| formula | space group | functional | bulk modulus B [GPa] |
|---|---|---|---|
| B2SiV2 | P6_3/mmc | DFT-r2SCAN | 230 |